Simulation summary

formula, symmetry, theory, remark, result
ZrSnSe4, Imm2, r2SCAN and r2SCAN+rVV10, signs depend on the cell's orientation, electronic contribution to the electro-optic coefficient r51 1.07 pm/V; electronic contribution to the electro-optic coefficient r33 -1.19 pm/V; electronic contribution to the electro-optic coefficient r23 2.72 pm/V; electronic contribution to the electro-optic coefficient r13 0.77 pm/V; electronic contribution to the electro-optic coefficient r42 4.25 pm/V
Ba2BiAlS5, Cmc2_1, r2SCAN and r2SCAN+rVV10, signs depend on the cell's orientation, electronic contribution to the electro-optic coefficient r51 -0.09 pm/V; electronic contribution to the electro-optic coefficient r23 -0.66 pm/V; electronic contribution to the electro-optic coefficient r33 -0.60 pm/V; electronic contribution to the electro-optic coefficient r13 -0.08 pm/V; electronic contribution to the electro-optic coefficient r42 -0.71 pm/V
NaTlF4, P3_121, DFT (r2SCAN), signs depend on the cell's orientation, electronic contribution to the electro-optic coefficient r11 0.02 pm/V; electronic contribution to the electro-optic coefficient r41 0.00 pm/V
NbN, I4_1md, DFT (r2SCAN), signs depend on the cell's orientation, electronic contribution to the electro-optic coefficient r51 -1.59 pm/V; electronic contribution to the electro-optic coefficient r13 -1.42 pm/V; electronic contribution to the electro-optic coefficient r33 -0.62 pm/V